DFT results

| Compound | Space group | Functional | Remark | Mixing energy relative to Pb3TeO4Br2 and Sn3TeO4Br2 in the Amm2 structure [meV/atom] |
|---|---|---|---|---|
| orthorhombic Sn2PbTeO4Br2 | Amm2 | r2SCAN | doubtful: the cell and its end members may not have kept one structure | 6.377 |
| SnPb2TeO4Br2 | Amm2 | MS0 | doubtful: it includes the strain energy of another functional's geometry | -26.24 |